Within Boltzmann equation in r2SCAN+rVV10, ZnSi4P4Br2 (R-3m) (temperature: 300) is found to have a mean lattice thermal conductivity at 300 K by the Boltzmann equation in r2SCAN of 20.52 W/(m K).